Task: estimate the r2SCAN+rVV10 result for a (011) slab of Ho4AlSe2 (Cmcm).
Answer: surface energy γ 1.0 J m-2

Task: estimate the r2SCAN meta-GGA result for the (0001) surface of Ni2In-type Rb2S (P63/mmc) (remark: may be polar).
Answer: surface energy γ 0.4 J m-2

Q: What does r2SCAN meta-GGA give for a (11-21) slab of Nd2Mn3Cu9As7 (P-6)?
A: The surface energy γ is 0.9 J m-2.

Task: estimate the r2SCAN meta-GGA result for a (113) slab of Mg4Te3Se (P-4m2).
Answer: surface energy γ 0.5 J m-2

Q: What does r2SCAN meta-GGA give for the (010) surface of Zr3ZnN (Cmcm)?
A: The surface energy γ is 1.8 J m-2.

Task: estimate the r2SCAN meta-GGA result for a (101) slab of MnCoAs (Pnma).
Answer: surface energy γ 1.3 J m-2

Task: estimate the r2SCAN meta-GGA result for a (100) slab of Sr3MgO4 (Amm2).
Answer: surface energy γ 0.5 J m-2

Task: estimate the r2SCAN meta-GGA result for the (221) surface of FeIr3 (Pm-3m).
Answer: surface energy γ 2.6 J m-2

Q: What does r2SCAN meta-GGA give for a (12-32) slab of Zr2NiAl3 (R-3m)?
A: The surface energy γ is 2.0 J m-2.

Q: What does r2SCAN meta-GGA give for the (10-12) surface of Nb4Fe3 (P6/mmm)?
A: The surface energy γ is 2.5 J m-2.

Q: What does r2SCAN meta-GGA give for a (013) slab of TaCuAl (Amm2)?
A: The surface energy γ is 2.4 J m-2.

Q: What does r2SCAN meta-GGA give for the (001) surface of TbAgGa2 (Pnma)?
A: The surface energy γ is 1.3 J m-2.

Q: What does r2SCAN+rVV10 give for a (11-20) slab of Mg4TeSe3 (R3m)?
A: The surface energy γ is 0.6 J m-2.

Task: estimate the r2SCAN meta-GGA result for a (114) slab of Si2BP (I-42d) (remark: may be polar).
Answer: surface energy γ 1.8 J m-2

Task: estimate the r2SCAN meta-GGA result for the (10-11) surface of Tl4V2O7 (P-3m1).
Answer: surface energy γ 0.3 J m-2

Q: What does r2SCAN meta-GGA give for a (001) slab of Zr2S3 (C2/m)?
A: The surface energy γ is 0.6 J m-2.

Task: estimate the r2SCAN+rVV10 result for a (100) slab of SeI2 (P4_2/mnm).
Answer: surface energy γ 0.1 J m-2

Task: estimate the r2SCAN meta-GGA result for the (01-12) surface of NaCaBr3 (R-3).
Answer: surface energy γ 0.2 J m-2

Task: estimate the r2SCAN meta-GGA result for a (110) slab of L12 Fe3Pt.
Answer: surface energy γ 2.1 J m-2

Task: estimate the r2SCAN meta-GGA result for the (010) surface of MgZn2Te3 (Cc).
Answer: surface energy γ 0.3 J m-2

Q: What does r2SCAN meta-GGA give for a (102) slab of CdGaAlTe4 (I-4)?
A: The surface energy γ is 0.4 J m-2.

Task: estimate the r2SCAN meta-GGA result for a (110) slab of TaRe (Pm-3m).
Answer: surface energy γ 3.5 J m-2

Q: What does r2SCAN meta-GGA give for the (102) surface of KYC8O8 (P4/mcc) (remark: perhaps lowered by a distortion)?
A: The surface energy γ is 0.7 J m-2.

Q: What does r2SCAN meta-GGA give for the (11-20) surface of MnPtAl (P63/mmc)?
A: The surface energy γ is 1.8 J m-2.

Q: What does r2SCAN meta-GGA give for the (11-3) surface of Ca2NdFeO6 (Pc)?
A: The surface energy γ is 1.1 J m-2.

Q: What does r2SCAN meta-GGA give for a (101) slab of ScIn (P4/mmm)?
A: The surface energy γ is 1.1 J m-2.

Q: What does r2SCAN+D4 give for a (001) slab of Sb2C4O5F12 (C2/c)?
A: The surface energy γ is 0.1 J m-2.

Q: What does r2SCAN+rVV10 give for the (01-13) surface of Cd2MnTe3 (P3m1)?
A: The surface energy γ is 0.5 J m-2.

Q: What does r2SCAN meta-GGA give for a (110) slab of KInSe2 (I4/mcm) (remark: may be polar)?
A: The surface energy γ is 0.9 J m-2.

Task: estimate the r2SCAN meta-GGA result for a (111) slab of MnP-type NiSi (no spin).
Answer: surface energy γ 1.8 J m-2

Task: estimate the r2SCAN meta-GGA result for a (110) slab of W2Al (I4/mmm).
Answer: surface energy γ 2.2 J m-2

Task: estimate the r2SCAN meta-GGA result for the (111) surface of Ca2Zn7Al (P-4m2) (remark: perhaps lowered by a distortion).
Answer: surface energy γ 1.0 J m-2